HfB2 (P6/mmm), cleavage on the (0001) plane, AlB2-type structure, cut between atomic planes 1.74 Å apart, with B outermost on one side and Hf on the other by DFT-r2SCAN (remark: r2SCAN probably overstates the clean faces' magnetism) → unrelaxed E_sep (opening δ = 0.15 Å) 0.203 J/m², unrelaxed E_sep (opening δ = 0.3 Å) 0.703 J/m², unrelaxed E_sep (opening δ = 0.45 Å) 1.377 J/m², unrelaxed E_sep (opening δ = 0.6 Å) 2.111 J/m², unrelaxed E_sep (opening δ = 0.67 Å) 2.474 J/m², unrelaxed E_sep (opening δ = 0.8 Å) 3.147 J/m²
CoSi2 (Fm-3m), cleavage through a sheet of Re on Co sites in the (111) plane, fluorite-type structure, 2.05 Re per nm² or 1 per 4 primitive cells of the plane, neutral cell, cut between atomic planes 1.53 Å apart, with Si outermost on both sides by DFT-r2SCAN → decohesion energy for complete rigid separation 3.318 J/m²
Al2O3 (R-3c), cleavage through a sheet of Si on Al sites in the (01-12) plane, corundum-type structure, 2.05 Si per nm² or 1 per 2 primitive cells of the plane, neutral cell, cut between atomic planes 1.35 Å apart, with O outermost on both sides by DFT-r2SCAN → unrelaxed E_sep (opening δ = 2.2 Å) 4.371 J/m², decohesion energy for complete rigid separation 4.582 J/m²
Ru (P6_3/mmc), (0001) cleavage through a layer of substitutional Nb on Ru sites, Nb coverage 3.95 atoms nm⁻² or 1 per 4 primitive 1×1 cells, no net cell charge, cleavage through a 2.13 Å interlayer gap by DFT-r2SCAN → unrelaxed E_sep (opening δ = 2.2 Å) 5.294 J/m², decohesion energy for complete rigid separation 5.817 J/m²